formula  symmetry  case  theory  remark  result
PtCoSe4  -  2D sheet  HSE06  -  work function Φ 6.14 eV
CuNi2W(110) slab  P4/mmm, tetragonal  thickness t = 7.5 Å  r²SCAN+rVV10  -  calculated bandgap energy 0.00 eV
GaAlSr6O2  Fm-3m, cubic  -  HSE06  -  density of states within about 0.4 eV of the Fermi energy 0.587 states/eV per atom; maximum zone-centre vibrational frequency of the computational cell 295.0 cm^-1
TaBaSe3(10-10) slab  P63/mmc, hexagonal  thickness t = 12.3 Å  vdW-DF-cx  doubtful  work function Φ 3.08 eV
L21 SnCo2Mn  -  Sn-site Mg, 1-in-8 replacement  PBEsol+DMFT  -  maximum dynamically screened moment of a d shell in the paramagnetic state 3.566 μ_B; instantaneous d-shell moment (maximum over sites) 3.711 μ_B
MgZrPd  P31m  -  r2SCAN  -  lattice parameter a 7.395 Å; length of lattice vector c 3.605 Å
PtSn3S6Se2  P3m1, trigonal  Se-site As (next to 3 Pt), 1-in-6 replacement  PET-OMat-S+D3(BJ) (machine-learned potential)  -  substitution energy E_sub 0.68 eV
Fe2TbSi2  I4/mmm, tetragonal  neutral vacancy on the Tb sublattice, 25-atom supercell, referenced to the pure elements  MACE-MPA-0 (machine-learned potential)  not the ground state  formation enthalpy 4.36 eV
Sn2PdMg2(001) slab  I41/amd, tetragonal  thickness t = 4.9 Å  PBEsol  doubtful  density of states within about 0.2 eV of the Fermi energy 0.585 states/eV per atom
Fe5Si  Cmmm, orthorhombic  -  N12  -  density of states within about 0.2 eV of the Fermi energy 0.858 states/eV per atom; spin polarization near the Fermi level 21.24 %; highest spin moment of any atom 2.139 μ_B
InSc7  Fm-3m, cubic  Sc-site Hf (next to 2 In and 10 Sc), 1-in-28 replacement  r2SCAN  doubtful: the average over energy may be far from the value at the Fermi level itself, and can even change the other way  density of states within about 0.4 eV of the Fermi energy 1.364 states/eV per atom
PdCs2H2  I4/mmm, tetragonal  -  PBEsol  -  polycrystalline Young's modulus (Hill) 11.11 GPa; Hill-averaged Poisson ratio 0.373
Co3Ru3Ta2  P-4m2, tetragonal  Ta-site Zr (next to 8 Co and 4 Ru), 1-in-8 replacement  LDA  doubtful: it includes the strain energy of another functional's geometry  substitution energy E_sub 0.27 eV
In5Cu  I4/mcm, tetragonal  Cu-site Fe, 1-in-4 replacement  PBEsol  doubtful  substitution energy E_sub 0.21 eV
Al4CuRu  P4/mmm, tetragonal  neutral vacancy on the Cu sublattice, biaxially strained by +0.75% in the (001) plane, cell of 24 atoms  PBEsol  -  mean radial displacement of the defect's first coordination shell (positive outward) 0.013 Å; maximum displacement of a host atom from its unrelaxed position 0.013 Å
La3RuIn  P63/mmc  (10-10) surface, 19.5 Å film  HSEsol  -  density of states within about 0.2 eV of the Fermi energy 0.503 states/eV per atom